formula, symmetry, method, remark, formation energy [eV/atom]
tetragonal YLaCa₂, P4mm, PET-OMat-S (machine-learned potential), -, 0.0
tetragonal InNb₃, P4/mmm, rev-vdW-DF2, doubtful: it includes the strain energy of another functional's geometry, 0.0
trigonal In₂Sn₂STe₄, P-3m1, LAK, doubtful: it includes the strain energy of another functional's geometry, -0.3
monoclinic PtI₂Br₂, P2/m, HSE06+D3(BJ), -, -0.4